Calculated properties

crystal & space group & system & theory & remark & formation energy from the elements [eV per atom] \\
\hline
Ga$_{3}$Al$_{5}$Au$_{4}$ & P-43m & - & MACE-MPA-0 (machine-learned potential) & - & -0.35 \\
ZrSiC$_{2}$ & P3m1 & - & PET-OMAD-S (machine-learned potential) & - & -0.03 \\
Al$_{6}$Ni$_{2}$TaTi$_{3}$ & P2/m & - & GGA-PBE & doubtful: it includes the strain energy of another functional's geometry & -0.42 \\
Al$_{4}$Ga & C2/m & - & MACE-MPA-0 (machine-learned potential) & - & 0.01 \\
Hf2VRe3 & P63/mmc & - & LDA & doubtful: it includes the strain energy of another functional's geometry & -0.35 \\
α-Bi$_{2}$Se$_{3}$ & - & 2D form, 1 layer & SevenNet-l3i5+D3(BJ) (machine-learned potential) & - & -0.34 \\
L12 In$_{3}$Sc & - & - & MACE-MPA-0 (machine-learned potential) & - & -0.31 \\
Ag2Ni3Sn2 & C2/m & - & GGA-PBE & doubtful: it includes the strain energy of another functional's geometry & 0.15 \\